| Crystal | System | Theory | Remark | Infrared intensity (per cell, field normal to the surface) [km/mol] |
|---|---|---|---|---|
| α-cristobalite SiO2(101) surface with 4.9 single silanol groups per nm² | band of the Mo-O stretch of O bonded to Mo (one mode per cell) at the reacting site before the step O-MoOCl3* + H2O → O-MoOCl2(OH)* + HCl (earlier: MoOCl4 binds at O-H and loses Cl as HCl), supercell cross-section 1.6 nm² | rev-vdW-DF2 | not checked against measurements | 9.3 |